Simulation summary

formula	system	theory	result
Mn on the Ni site at the Σ3 (112)[1-10] symmetric tilt grain boundary of CsCl-type NiAl	2.49 solutes per nm² of boundary	r2SCAN	shortest manganese-aluminum distance 2.48 angstrom; shortest manganese-nickel distance 2.79 angstrom; q_Bader(Mn solute) -0.68 e; additional expansion perpendicular to the boundary plane vs. the clean boundary 0.06 angstrom; Mn solute magnetic moment 3.18 μ_B
manganese on the Sc sublattice at the Σ5 (210)[001] symmetric tilt grain boundary in L1₂-ordered Al3Sc	0.89 solutes per nm² of boundary	r2SCAN	shortest manganese-aluminum distance 2.66 angstrom; additional expansion perpendicular to the boundary plane vs. the clean boundary 0.00 angstrom; Mn solute magnetic moment 3.38 μ_B